Calculated properties

At the r²SCAN level, substitutional Ir on the Ni site in amorphous Ni₅₀Zr₅₀ (mean over sites) (remark: not checked against measurements; a learned potential made the glass; only 2 sites gave a value; sites were chosen for an easy hop of the host's atom) shows a binding energy to a neighboring Ni vacancy (positive = attractive) of 0.10 eV and a hopping barrier to a neighbouring vacant Ni site of 0.38 eV. According to r²SCAN, substitutional Al on the Ni site in amorphous Ni₅₅W₄₅ (mean over sites) (remark: not checked against measurements; a learned potential made the glass; only 2 sites gave a value; sites were chosen for an easy hop of the host's atom) has a binding energy to a neighboring Ni vacancy (positive = attractive) of -0.11 eV.